DFT results

According to HISS+SOC, rock-salt hafnium mononitride (+2.4% uniaxial strain along [111]) has a calculated band gap of 0.00 eV. Experiment gives unstrained HfN (Fm-3m) a band gap of 0 eV (a metal, no gap). At the PBEsol+DMFT level, SrRhSn (space group P4/nmm) (+1% uniaxial strain along [110]) shows a calculated band gap of 0.00 eV. At the r2SCAN+SOC level, Ti2HfRh3 (space group P4/mmm) shows a calculated band gap of 0.00 eV. According to DFT-HSE06, MgIn2HfO6 (space group R3) (-4.5% uniaxial strain along [11-20]) has a calculated band gap of 4.23 eV.